Task: estimate the DFT (PBE) result for strontiofluorite (SrF2) (at 6 GPa).
Answer: calculated smallest valence-to-conduction band gap at the same k-point 7.307 eV

Task: estimate the r2SCAN meta-GGA result for Ta2O5 (Pmmn) (+2.25% biaxial strain in the (001) plane, other dimensions held) (remark: doubtful: it includes the strain energy of another functional's geometry).
Answer: strain energy per atom 17.41 meV/atom

Task: estimate the revPBE+D3(BJ) result for B2 HgLa.
Answer: single-crystal elastic constant C44 31.04 GPa, Voigt-Reuss-Hill Poisson ratio ν_VRH 0.355, longitudinal sound speed in the polycrystalline material 2.802 km s⁻¹, polycrystalline transverse sound velocity 1.327 km s⁻¹ and θD from elastic constants 145.3 K

Q: What does MS2 give for 2H-PbI2 (-3.6% biaxial strain in the (0001) plane)?
A: The hole effective mass mh* harmonically averaged over directions is 0.604 mₑ.